crystal, symmetry, theory, theoretical bandgap [eV]
monoclinic ZnBi2O4, C2/m, r2SCAN, 2.01